DFT results

When BN (F-43m) is measured, the band gap is 6.4 eV (cubic). Within GW (G0W0@LDA), cubic boron nitride in F-43m is found to have a computed band gap of 6.24 eV.